Calculated properties

compound  space group  functional  transverse acoustic velocity vT in polycrystalline form [km/s]  Debye temperature from elastic constants [K]
tetragonal Al3P2As  I-4m2  PBEsol  3.920  469.1
monoclinic ordered AgIn0.5Ga0.5O2  P2/m  PBEsol  2.314  328.4